Computed values

## Hf3ZnAl2 (P4/mmm)
PET-MAD-S 1.6 (machine-learned potential) results
bulk modulus: 112 GPa